{"formula": "amorphous InGaZnO₄ (a-InGaZnO₄)", "case": "O atom (neighbours Ga at 1.95 Å (which has 3 O), Ga at 1.96 Å (5 O), In at 2.06 Å (4 O); 2.37 Å from the defect) at an O vacancy (charge 0; the missing O was bonded to 2 In, 1 Ga and 1 Zn; nearest metals Ga at 1.4 Å, In at 2.0 Å, Zn at 2.5 Å, In at 2.7 Å and Zn at 3.2 Å)", "xc": "LAK with a full core hole on r2SCAN geometries", "remark": "such values missed their lab check; a learned potential made the glass", "defect-induced shift of the same atom's O K-edge onset [eV]": -1.03, "O K-edge XAS centroid shift vs. the same atom in the defect-free structure [eV]": 0.13}